First-principles data

bare Ir(111), surface Ir atom (bonded to 9 Ir, and to N of the adsorbate; 0.1 Å above the adsorbate-free surface's top heavy atom; one of 3 alike) beside intact adsorbed W(NtBu)2(NMe2)2, coverage 0.63 per nm²; PBEsol ΔSCF on r2SCAN+rVV10 geometries (remark: its lab check passed, but had no case like this); core-level Ir 4f7/2 binding energy (from the Fermi level, calibrated to one measured line) 60.69 eV; core-level Ir 4f7/2 binding-energy shift (relative to the substrate's own line) -0.12 eV